DFT results

diamond cubic silicon, C–Bi defect pair (C_Si–Bi_Si), defect charge -1, Cs symmetry, near-C3v geometry
functional: PBEsol at r2SCAN's lattice
mean distance from C to 3 Si neighbours (for the defect's C, 64-site cell, one k-point): 1.907 Å